DFT results

OH-functionalized silicon (111) with a single Si-OH bond at each outermost atom, etch step (*Si)3Si(OH) + HBr(g) → (*Si)2SiBr(OH) + *SiH (HBr breaking the Si-Si back bond), 1.15 nm² slab model by r2SCAN+rVV10 (remark: its k-points omit Γ, so the gap may be too wide) => computed E_gap (thin slab, incl. surface states, before reaction) 1.30 eV, computed E_g (thin slab with surface states, after the step, any gaseous product desorbed) 1.38 eV